Computed values

Calculations on Zn2SnSiAs4 [I-42m] with DFT-r2SCAN yield an elastic stiffness constant C11 of 107 GPa, an elastic stiffness constant C12 of 51.5 GPa, an elastic stiffness constant C13 of 51.2 GPa, an elastic stiffness constant C33 of 107 GPa, an elastic stiffness constant C44 of 53.4 GPa and an elastic stiffness constant C66 of 55.0 GPa.
With r2SCAN+rVV10 and r2SCAN, we obtain for ordered Mg0.5Hg0.5Se [#31] an elastic stiffness constant C11 of 77.1 GPa, an elastic stiffness constant C12 of 32.3 GPa, an elastic stiffness constant C13 of 47.1 GPa, an elastic stiffness constant C22 of 74.8 GPa, an elastic stiffness constant C23 of 44.7 GPa and an elastic stiffness constant C33 of 61.5 GPa.
Calculations on TeSO4 [#9] with DFT-r2SCAN yield an elastic stiffness constant C11 of 64.1 GPa, an elastic stiffness constant C12 of 6.3 GPa, an elastic stiffness constant C13 of 20.8 GPa, an elastic stiffness constant C22 of 72.5 GPa, an elastic stiffness constant C23 of -0.7 GPa and an elastic stiffness constant C33 of 41.9 GPa.
Calculations on Y3CuGeS7 [#173] with DFT-r2SCAN yield an elastic stiffness constant C11 of 130 GPa, an elastic stiffness constant C12 of 41.8 GPa, an elastic stiffness constant C13 of 54.4 GPa, an elastic stiffness constant C33 of 64.1 GPa and an elastic stiffness constant C44 of 40.0 GPa.
With r2SCAN+U and PBEsol+U, we obtain for Co3MnSe4 [P-43m] an elastic stiffness constant C11 of 57.5 GPa, an elastic stiffness constant C12 of 18.4 GPa and an elastic stiffness constant C44 of 21.3 GPa.
With DFT-r2SCAN, we obtain for Ag2In2SiS6 [#9] an elastic stiffness constant C46 of -3.5 GPa.
Calculations on Ba2GeTe4 [#40] with r2SCAN+rVV10 and r2SCAN yield an elastic stiffness constant C44 of 12.5 GPa, an elastic stiffness constant C55 of 12.0 GPa and an elastic stiffness constant C66 of 11.4 GPa.
With r2SCAN+U and HSE06, we obtain for CaLaFeMoO6 [Pc] an elastic stiffness constant C46 of 4.2 GPa.
With DFT-r2SCAN, we obtain for SrAl2O4 [C2] an elastic stiffness constant C46 of 3.3 GPa.
With DFT-r2SCAN, we obtain for Ca2YSbO6 [#146] an elastic stiffness constant C11 of 265 GPa, an elastic stiffness constant C12 of 116 GPa, an elastic stiffness constant C13 of 96.3 GPa, an elastic stiffness constant C33 of 174 GPa, an elastic stiffness constant C44 of 81.5 GPa and an elastic stiffness constant C14 of -5.8 GPa.
With DFT-r2SCAN, we obtain for AgCuAl2Se4 [#121] an elastic stiffness constant C11 of 86.8 GPa, an elastic stiffness constant C12 of 59.8 GPa, an elastic stiffness constant C13 of 55.0 GPa, an elastic stiffness constant C33 of 86.3 GPa, an elastic stiffness constant C44 of 29.0 GPa and an elastic stiffness constant C66 of 36.4 GPa.
Calculations on BiAlTeCl4 [#82] with r2SCAN+rVV10 and r2SCAN yield an elastic stiffness constant C16 of 0.0 GPa.
Calculations on Li2SO4·H2O [#4] with DFT-r2SCAN yield an elastic stiffness constant C11 of 57.8 GPa, an elastic stiffness constant C12 of 13.4 GPa, an elastic stiffness constant C13 of 22.1 GPa, an elastic stiffness constant C22 of 55.9 GPa, an elastic stiffness constant C23 of 17.8 GPa and an elastic stiffness constant C33 of 57.8 GPa.
With DFT-r2SCAN, we obtain for ordered Cd0.5Zn0.5O [#33] an elastic stiffness constant C44 of 27.7 GPa, an elastic stiffness constant C55 of 25.0 GPa and an elastic stiffness constant C66 of 27.4 GPa.
With DFT-r2SCAN, we obtain for PbB5O7F3 [#36] an elastic stiffness constant C11 of 187 GPa, an elastic stiffness constant C12 of 5.5 GPa, an elastic stiffness constant C13 of 23.0 GPa, an elastic stiffness constant C22 of 69.6 GPa, an elastic stiffness constant C23 of 9.2 GPa and an elastic stiffness constant C33 of 52.8 GPa.
Calculations on Al5As3S3 [#25] with DFT-r2SCAN yield an elastic stiffness constant C44 of 28.8 GPa, an elastic stiffness constant C55 of 43.1 GPa and an elastic stiffness constant C66 of 15.2 GPa.